According to RPBE, Mo diffusion along the Σ3(111)[1-10] symmetric tilt GB in bcc W (remark: the same calculation in r2SCAN missed its lab check) has an E(substitutional Mo) − E(most stable Mo state there) of 0.00 eV, an energy of substitutional Mo paired with an W-site vacancy, relative to the lowest-energy Mo state there of 1.28 eV and a ΔE_int for Mo (interstitial or interstitialcy, relative to the most stable Mo state there) of 0.93 eV. According to r2SCAN meta-GGA, lattice diffusion of Mo in fcc Rh (remark: this method missed its lab check) has an E(substitutional Mo) − E(most stable Mo state there) of 0.00 eV and an energy of substitutional Mo paired with an Rh-site vacancy, relative to the lowest-energy Mo state there of 1.73 eV.